Calculated properties

Within RPBE//r2SCAN+rVV10, the etch step (*CH2)(*O)2SiF + HF(g) + H2O(g) → (*CH2)(*O)SiF2 + *OH + H2O(g) (HF breaking the Si-O back bond, with H2O as the proton's relay; CH2 in place of one of the site's O neighbours) on OH-terminated SiO2(101) (α-cristobalite, single silanols, 4.9 OH nm⁻²) (1.63 nm² surface cell) (remark: not checked against measurements; a better way to the gas may need less) is found to have a desorption energy E_des of the volatile product of 0.13 eV.